Simulation summary

Calculations on P substituting for Ge in GeSn7 (P-43m) (1 in 4) with r2SCAN meta-GGA yield a density of states within about 0.4 eV of the Fermi energy of 0.113 states/eV per atom. With LAK, we obtain for a neutral P vacancy (next to 1 Mo, 2 Ta and 3 W) in Ta2WMoP4 (Cm) (24-atom cell) a density of states within about 0.4 eV of the Fermi energy of 0.460 states/eV per atom. With r2SCAN meta-GGA, we obtain for rhombohedral ordered In0.75Ga0.25Sb (R3m, rhombohedral) a density of states within about 0.4 eV of the Fermi energy of 0.057 states/eV per atom. With GGA-PBE, we obtain for TaWO4 (I41md) a density of states within about 0.4 eV of the Fermi energy of 0.312 states/eV per atom. With GGA-PBEsol, we obtain for the In_Al defect in hexagonal LaNi4Al (P-6m2, hexagonal) (1-in-6 replacement) a density of states within about 0.4 eV of the Fermi energy of 0.676 states/eV per atom. With DFT-LDA, we obtain for the Mn_Nb defect in bcc columbium (6.25% Mn substitution) a density of states within about 0.4 eV of the Fermi energy of 1.142 states/eV per atom. With MS2, we obtain for ZrTiH4 (C2/m) a density of states within about 0.4 eV of the Fermi energy of 0.302 states/eV per atom. With GGA-PBE, we obtain for a neutral Si vacancy (next to 4 Ge) in Si4Ge3Sn (P3m1) (32-atom cell) a density of states within about 0.4 eV of the Fermi energy of 0.172 states/eV per atom. With GGA-PBE, we obtain for the Au_Ga defect in trigonal SrGaAl2Si (P-3m1, trigonal) (1-in-8 replacement) a density of states within about 0.4 eV of the Fermi energy of 0.335 states/eV per atom. With revPBE, we obtain for a neutral N vacancy in rock-salt ZrN (Fm-3m) (32-atom cell) a density of states within about 0.4 eV of the Fermi energy of 0.346 states/eV per atom. Calculations on the neutral V_Cu defect in orthorhombic Al2Cu (Cmcm, orthorhombic) (36-atom simulation cell) with GGA-PBE yield a density of states within about 0.4 eV of the Fermi energy of 0.338 states/eV per atom. With PBE+SOC, we obtain for Hf3ZrCN3 (Amm2) a density of states within about 0.4 eV of the Fermi energy of 0.272 states/eV per atom. Calculations on face-centered cubic metallic silver with rev-vdW-DF2 (remark: doubtful) yield a density of states within about 0.4 eV of the Fermi energy of 0.327 states/eV per atom. With r2SCAN meta-GGA, we obtain for the Ti_Hf defect in C15 HfNi2 (Fd-3m, cubic) (1-in-8 replacement) a density of states within about 0.4 eV of the Fermi energy of 0.739 states/eV per atom. Calculations on a neutral N interstitial in NbW2CN2 (C2) (24-atom cell) with revPBE yield a density of states within about 0.4 eV of the Fermi energy of 0.270 states/eV per atom. With LAK, we obtain for Re substituting for W in C15 HfW2 (Fd-3m) (1 in 16) a density of states within about 0.4 eV of the Fermi energy of 0.379 states/eV per atom. Calculations on a neutral Hf vacancy in Hf2Si (I4/mcm) (24-atom cell) with GGA-PBE yield a density of states within about 0.4 eV of the Fermi energy of 0.649 states/eV per atom. With DFT-LDA, we obtain for Ga substituting for Ge in GeSb2Te4 (R-3m) (1 in 4) a density of states within about 0.4 eV of the Fermi energy of 0.465 states/eV per atom. With PBE+D3(BJ), we obtain for the neutral v_Mo defect in hexagonal WMo2VSe8 (P-6m2, hexagonal) (36-atom simulation cell) a density of states within about 0.4 eV of the Fermi energy of 0.438 states/eV per atom, a spin polarization ratio near the Fermi energy of -5.27 %, a net spin magnetisation per cell of 2.799 Bohr magnetons and a largest atomic spin magnetic moment of 0.795 Bohr magnetons. Calculations on monoclinic CoIrPt4Ni2Si8 (Cm, monoclinic) with PW91 yield a density of states within about 0.4 eV of the Fermi energy of 0.282 states/eV per atom. With GGA-PBE, we obtain for the neutral Si_Ti defect in orthorhombic TiTaSi4 (Amm2, orthorhombic) (30-atom simulation cell) a density of states within about 0.4 eV of the Fermi energy of 0.362 states/eV per atom. With GGA-PBEsol, we obtain for a neutral C-on-Si antisite (next to 4 Ge) in Si2Ge5C (P3m1) (32-atom cell) a density of states within about 0.4 eV of the Fermi energy of 0.128 states/eV per atom. Calculations on the P_N defect in hexagonal tungsten mononitride (P6_3mc, hexagonal) (1-in-18 replacement) with r2SCAN meta-GGA yield a density of states within about 0.4 eV of the Fermi energy of 0.489 states/eV per atom. With GGA-PBE, we obtain for trigonal TiGeSi2C2Sn2 (P3m1, trigonal) a density of states within about 0.4 eV of the Fermi energy of 0.432 states/eV per atom, a spin polarization ratio near the Fermi energy of 31.68 % and a largest atomic spin magnetic moment of 1.226 Bohr magnetons.